Computed values

When an orthorhombic Ir5Fe(130) slab (Cmmm) is calculated with DFT (r2SCAN), the work function Φ is 4.96 eV. When a tetragonal Ga2TlSc5(102) slab (I4/mcm) is calculated with DFT (r2SCAN), the work function Φ is 3.83 eV. We ran DFT (r2SCAN) on a hexagonal Lu2Se(20-21) slab (P63/mmc) and found that its work function Φ is 3.79 eV. When a hexagonal Er5Ge3C(10-11) slab (P63/mcm) is calculated with DFT (r2SCAN), the work function Φ is 2.91 eV. We ran DFT (r2SCAN) on an orthorhombic Ir2Y2Ge(001) slab (Immm) and found that its work function Φ is 2.38 eV. When a rhombohedral K2Si(10-10) slab (R-3m) is calculated with r²SCAN+rVV10, the work function Φ is 1.80 eV. When an orthorhombic Al5Si(110) slab (Cmmm) is calculated with DFT (r2SCAN), the work function Φ is 4.38 eV. When an orthorhombic Ni3Dy2Si5(010) slab (Ibam) (ISPIN = 1) is calculated with DFT (r2SCAN), the work function Φ is 4.33 eV. When the (211) surface of Ta4NiAl (P4/nbm) (no spin) is calculated with DFT (r2SCAN), the work function Φ is 4.34 eV. We ran DFT (r2SCAN) on the (110) surface of NiIrSi (F-43m) (no spin) and found that its work function Φ is 5.05 eV. When a tetragonal Cu4KS3(102) slab (P4/mmm) is calculated with DFT (r2SCAN), the work function Φ is 4.65 eV. We ran DFT (r2SCAN) on a cubic ZnBa(321) slab (Pm-3m) and found that its work function Φ is 2.23 eV. We ran DFT (PBEsol) on an orthorhombic ordered Hf0.5Ti1.5N(010) slab (Amm2) and found that its work function Φ is 3.63 eV. We ran DFT (r2SCAN) on the (211) surface of pyrochlore Lu2Ge2O7 (Fd-3m) and found that its work function Φ is 5.33 eV. We ran DFT (r2SCAN) on a trigonal InCu2Se2S(0001) slab (P-3m1) and found that its work function Φ is 4.08 eV. When the (111) surface of Pt3Cd (Pm-3m) is calculated with DFT (r2SCAN), the work function Φ is 5.01 eV. We ran DFT (r2SCAN) on the (10-10) surface of hexagonal ZrP (P63/mmc) and found that its work function Φ is 4.05 eV. When an orthorhombic IrY3O(132) slab (Cmcm) is calculated with DFT (r2SCAN), the work function Φ is 2.95 eV. When the (210) surface of ScNbP (Pnma) is calculated with DFT (r2SCAN), the work function Φ is 3.76 eV. When an orthorhombic Cd2HgY(041) slab (Cmcm) is calculated with DFT (r2SCAN), the work function Φ is 3.89 eV. When a rhombohedral Hg2Ti5C3(01-18) slab (R-3m) is calculated with DFT (r2SCAN), the work function Φ is 3.55 eV. When the (011) surface of HfTa2Si6 (C222) is calculated with DFT (r2SCAN), the work function Φ is 4.69 eV. When a cubic GaAuBa(100) slab (P213) is calculated with DFT (r2SCAN), the work function Φ is 2.75 eV. When a tetragonal CoFe4Si(001) slab (P4/mmm) is calculated with DFT (r2SCAN), the work function Φ is 4.75 eV.